DFT results

Y-Ir-In compound Y2IrIn (P4/mmm), neutral vacancy on the Ir sublattice, periodic cell with 32 atoms by DFT (r2SCAN) -> average outward movement of the atoms coordinating the defect site 0.006 Å, largest displacement magnitude among host-lattice atoms 0.098 Å
GaAl6P2As5 (Imm2), neutral vacancy on the Al sublattice (site 1 of 6), periodic cell with 28 atoms by DFT (r2SCAN) (remark: doubtful: the cell, or its vacuum, may be too small for this result) -> average outward movement of the atoms coordinating the defect site 0.300 Å, largest displacement magnitude among host-lattice atoms 0.733 Å
palladium nickel germanide PdNi2Ge4 (R-3m), neutral vacancy on the Ge sublattice (10-fold site), periodic cell with 28 atoms by DFT (r2SCAN) -> average outward movement of the atoms coordinating the defect site -0.022 Å, largest displacement magnitude among host-lattice atoms 0.297 Å
BiSeO3Cl (P212121), neutral Se vacancy, 24-atom cell by DFT (r2SCAN) -> average outward movement of the atoms coordinating the defect site -0.771 Å, largest displacement magnitude among host-lattice atoms 2.215 Å
zirconium platinum germanide Zr2PtGe2 (P4/mbm), neutral vacancy on the Zr sublattice, periodic cell with 30 atoms by DFT (r2SCAN) -> average outward movement of the atoms coordinating the defect site -0.027 Å, largest displacement magnitude among host-lattice atoms 0.250 Å
Ta3Nb3AsP5 (Cm), neutral P antisite on the Ta site (site 1 of 3), periodic cell with 36 atoms by DFT (r2SCAN) -> average outward movement of the atoms coordinating the defect site 0.006 Å, largest displacement magnitude among host-lattice atoms 0.070 Å
hafnium titanium nitride Hf2Ti2N3 (P-1), neutral Hf antisite on the Ti site, periodic cell with 35 atoms by DFT (r2SCAN) -> average outward movement of the atoms coordinating the defect site 0.045 Å, largest displacement magnitude among host-lattice atoms 0.069 Å
Nb-Al-Ga compound Nb6AlGa (Pm-3), neutral vacancy on the Nb sublattice, periodic cell with 32 atoms by DFT (r2SCAN) -> average outward movement of the atoms coordinating the defect site 0.011 Å, largest displacement magnitude among host-lattice atoms 0.233 Å
CoAl2 (P4/mmm), neutral Al-on-Co antisite, 24-atom cell by DFT (r2SCAN) -> average outward movement of the atoms coordinating the defect site 0.059 Å, largest displacement magnitude among host-lattice atoms 0.121 Å
YSc2In3N6 (P4/mmm), neutral Sc vacancy, 48-atom cell by DFT (r2SCAN) -> average outward movement of the atoms coordinating the defect site 0.192 Å, largest displacement magnitude among host-lattice atoms 0.308 Å
Co-Pt compound Co2Pt (Pnma), neutral vacancy on the Pt sublattice, periodic cell with 24 atoms by DFT (r2SCAN) -> average outward movement of the atoms coordinating the defect site -0.073 Å, largest displacement magnitude among host-lattice atoms 0.116 Å
Hf-Nb-Pd compound Hf2NbPd9 (P4/mmm), neutral vacancy on the Hf sublattice, periodic cell with 24 atoms by DFT (r2SCAN) -> average outward movement of the atoms coordinating the defect site -0.005 Å, largest displacement magnitude among host-lattice atoms 0.175 Å